Calculated properties

With r2SCAN+rVV10, we obtain for C₃₈H₃₂As₂ in C2 a me*[010] of 5.2 mₑ, a me* (24° from c*) of 13 mₑ and an electron m* at 2° relative to [10−1] of 14 mₑ.
With r2SCAN meta-GGA, we obtain for AlZr₂Si in Pmmn an average Bader charge of Zr of 1.23 e, an average Bader charge of Al of -0.12 e and an average Bader charge of Si of -2.35 e.